Calculated properties

double perovskite Ca2InNbO6, at 600 kelvin | DFT-r2SCAN | frequency below which heat is carried in 100 nm grains (50%) 79 cm-1 | frequency below which heat is carried in 100 nm grains (90%) 278 cm-1
Ni2HfSnO6 (space group R3), at 600 kelvin | r2SCAN+U | frequency below which heat is carried in 100 nm grains (50%) 79 cm-1 | frequency below which heat is carried in 100 nm grains (90%) 205 cm-1
MnFeTi2O6 (space group P1), at 300 K | r2SCAN+U | frequency below which heat is carried in 100 nm grains (50%) 98 cm-1 | frequency below which heat is carried in 100 nm grains (90%) 255 cm-1
RbEu2Br5 (space group I4/mcm), at 300 K | r2SCAN+rVV10 | frequency below which heat is carried in 100 nm grains (50%) 34 cm-1 | frequency below which heat is carried in 100 nm grains (90%) 80 cm-1
InPO4·2H2O (space group P21/c), at 300 K | DFT-r2SCAN | frequency below which heat is carried in 100 nm grains (50%) 58 cm-1 | frequency below which heat is carried in 100 nm grains (90%) 116 cm-1
Ba3Sb2 (space group P-3m1), at 600 K | r2SCAN+rVV10 | frequency below which heat is carried in 100 nm grains (50%) 35 cm-1 | frequency below which heat is carried in 100 nm grains (90%) 91 cm-1
Zn4MnTe4Se (space group I-4), at 300 kelvin | r2SCAN+rVV10 | frequency below which heat is carried in 100 nm grains (50%) 45 cm-1 | frequency below which heat is carried in 100 nm grains (90%) 93 cm-1
Mg3Al2Se6 (space group R3), at 600 kelvin | r2SCAN+rVV10 | frequency below which heat is carried in 100 nm grains (50%) 43 cm-1 | frequency below which heat is carried in 100 nm grains (90%) 120 cm-1
samarium oxysulfide (space group P-3m1), at 300 kelvin | DFT-r2SCAN | frequency below which heat is carried in 100 nm grains (50%) 90 cm-1 | frequency below which heat is carried in 100 nm grains (90%) 182 cm-1
lithium holmium tetraphosphate (space group C2/c), at 600 kelvin | DFT-r2SCAN | frequency below which heat is carried in 100 nm grains (50%) 62 cm-1 | frequency below which heat is carried in 100 nm grains (90%) 695 cm-1
suredaite (PbSnS3), at 600 kelvin | r2SCAN+rVV10 | frequency below which heat is carried in 100 nm grains (50%) 43 cm-1 | frequency below which heat is carried in 100 nm grains (90%) 144 cm-1
Ba2EuNbO6 (space group C2/c), at 300 kelvin | DFT-r2SCAN | frequency below which heat is carried in 100 nm grains (50%) 81 cm-1 | frequency below which heat is carried in 100 nm grains (90%) 305 cm-1